trigonal HgAcO6I (P312, #149), -3% biaxial strain parallel to (0001) by r2SCAN -> theoretical lowest direct band-gap energy E_dir 2.260 eV
monoclinic YO2 (C2/m, #12) by PBEsol -> incompressibility 152 GPa